β-ZrF₄(100) with one added ZrF₄ unit, added Zr atom (originally bonded to 6 F) carrying 3 CF3COO (the surface has 3 F fewer), simulation cell with a 1.54 nm² cross-section parallel to the surface; r²SCAN+rVV10; Bader atomic charge of Zr 2.85 e; Σq_Bader over the ligands -2.04 e; Zr atom outward displacement 0.22 angstrom; shortest bond distance from the Zr atom to the surface 2.09 angstrom; CN of Zr to the surface (remaining bonds, excluding ligands) 3